DFT results

We ran rev-vdW-DF2 on the band of the N-C stretch of CH2 bonded to C and N (mixed with the N-C stretch of CH3 bonded to N; one mode per cell) at the reacting site before the step O-Hf(NEtMe)(OH)2* + H2O → O-Hf(OH)3* + HNEtMe (earlier: Hf(NEtMe)4 binds at O-H and loses NEtMe as HNEtMe, then H2O replaces the grafted group's NEtMe with OH, releasing HNEtMe (twice)) on α-cristobalite SiO2(101) with a single-silanol density of 4.9 nm⁻² (1.6 nm² cell) (remark: such values missed their lab check in r2SCAN+rVV10) and found that its harmonic vibrational wavenumber ν̃ is 1141 cm⁻¹.